Calculated properties

When a Ga atom (bonded to 5 O; 3.84 Å from the defect) at an O vacancy holding one H (charge +1; as H on metal; the missing O was bonded to 3 Ga; nearest metals Ga at 1.9 Å, Ga at 2.0 Å, Ga at 2.1 Å, Ga at 3.0 Å and Ga at 3.5 Å) in amorphous gallium zinc oxide with an atomic Ga:Zn ratio of 5:1 is calculated with r2SCAN meta-GGA (remark: such values missed their lab check; a learned potential made the glass), the quadrupole coupling C_Q of ⁷¹Ga is -20.3 MHz and the field-gradient asymmetry η is 0.53.
When a Ga atom (bonded to 5 O; 2.46 Å from the defect) at interstitial H (charge +1; as a hydroxyl; nearest metals Ga at 2.5 Å, Ga at 2.5 Å, Ga at 2.7 Å, Ga at 2.9 Å and Ga at 3.1 Å) in a-Ga$_{2}$O$_{3}$ is calculated with LAK on r²SCAN geometries (remark: such values missed their lab check; a learned potential made the glass), the quadrupole coupling C_Q of ⁷¹Ga is 7.1 MHz.
We ran r²SCAN with semicore states on a Ga atom (bonded to 5 O at 1.83 to 2.26 Å) in amorphous indium gallium oxide with an atomic In:Ga ratio of 1:5 (defect-free, melt-quenched sample 6) (remark: such values missed their lab check; a learned potential made the glass) and found that its quadrupole coupling C_Q of ⁷¹Ga is 25.7 MHz.
We ran HSE06 on r²SCAN geometries on a Ga atom (with a share of the trapped electrons; neighbours O at 1.86, 1.93 and 2.08 Å; nearest metal Ga at 2.42 Å; 3.12 Å from the defect) at an O vacancy holding one H (charge -1; as H on metal; the missing O was bonded to 2 Ga; nearest metals Ga at 1.9 Å, Ga at 2.3 Å, Zn at 2.6 Å, Ga at 2.9 Å and Zn at 3.0 Å) in amorphous multicomponent oxide with In, Ga and Zn cations in a mole ratio of 1:4:1 (remark: such values missed their lab check; a learned potential made the glass; metals trap two of the electrons, and in HSE06 such forms are almost never as stable as charge +1) and found that its quadrupole coupling C_Q of ⁷¹Ga is 36.3 MHz and its field-gradient asymmetry η is 0.36.
We ran HSE06 on r²SCAN geometries on a Ga atom (bonded to 4 O; 3.56 Å from the defect) at interstitial H (charge -1; as H on metal; nearest metals Ga at 1.5 Å, In at 2.7 Å, Ga at 2.8 Å, Ga at 3.5 Å and Ga at 3.6 Å) in amorphous indium gallium oxide with an atomic In:Ga ratio of 1:2 (remark: such values missed their lab check; a learned potential made the glass; usually not the lowest form at this charge; includes a lasting rearrangement of the glass) and found that its quadrupole coupling C_Q of ⁷¹Ga is 19.1 MHz.
We ran r2SCAN meta-GGA on a Ga atom (bonded to 4 O; 3.94 Å from the defect) at interstitial H (charge +1; as a hydroxyl; nearest metals Ga at 2.3 Å, Zn at 2.5 Å, Zn at 2.5 Å, Ga at 2.9 Å and Ga at 3.1 Å) in amorphous gallium zinc oxide with an atomic Ga:Zn ratio of 2:1 (remark: such values missed their lab check; a learned potential made the glass) and found that its quadrupole coupling C_Q of ⁷¹Ga is 11.1 MHz and its field-gradient asymmetry η is 0.67.
When a Ga atom (bonded to 4 O; to 5 O without the defect; 2.51 Å from the defect) at an O vacancy (charge 0; the missing O was bonded to 3 In and 1 Ga; nearest metals In at 1.7 Å, In at 2.3 Å, Ga at 2.5 Å, Ga at 2.8 Å and In at 2.8 Å) in amorphous In-Ga-Zn oxide (In:Ga:Zn = 2:3:1) is calculated with r2SCAN meta-GGA (remark: such values missed their lab check; a learned potential made the glass), the quadrupole coupling C_Q of ⁷¹Ga is 10.3 MHz and the field-gradient asymmetry η is 0.71.